C1 Hf1 N1 Zr1 (P21/m), [100]–[010] shear strain: +3.38%; DFT (LDA); calculated band gap 0.0 eV
LaBiAl2O6 (P-3m1); DFT-PBEsol; calculated band gap 2.1 eV
WSnO4 (Pnna), +2% biaxial strain in the (100) plane; HSE06@PBE; calculated band gap 2.0 eV; vs observed: unstrained WSnO4 (α, orthorhombic, Pnna): band gap 1.7 eV
copper indium selenide (CuInSe2) (P3m1); B3LYP (remark: doubtful: the k-mesh, or the interpolation on it, may be too coarse); calculated band gap 0.4 eV; vs observed: CuInSe2 (chalcopyrite, I-42d): band gap 1.05 eV (p-type)
TeMoO6 (P4mm); HSE06@PBE; calculated band gap 1.9 eV
LaTaN2O (Fmmm), +2% uniaxial strain along [010], other dimensions held; HSE06@PBE; calculated band gap 1.7 eV; vs observed: unstrained LaTaN2O (phase not stated): optical gap 2.0 eV (powder, diffuse reflectance onset)
lead titanium tin oxide (Pb2TiSnO6) (Amm2), [001]–[010] shear strain: +4.5%; DFT-PBE; calculated band gap 2.1 eV
Co1 Ge1 Pt1 Si1 (Pm), biaxially strained by +1.5% in the (100) plane; DFT-PBEsol; calculated band gap 0.0 eV